Simulation summary

Compound	System	Functional	Remark	Nuclear quadrupole coupling constant C_Q of ⁷¹Ga [MHz]
amorphous InGaZnO4 (cooled at 3 K/ps)	Ga atom (bonded to 5 O; 3.11 Å from the defect) at an O vacancy (charge +2; the missing O was bonded to 1 Ga and 2 Zn; nearest metals Ga at 2.0 Å, Zn at 2.1 Å, Zn at 2.7 Å, Ga at 3.1 Å and Ga at 3.1 Å)	LAK on r2SCAN geometries	such values missed their lab check; a learned potential made the glass; the structure isn't a minimum in HSE06; includes a lasting rearrangement of the glass	-19.9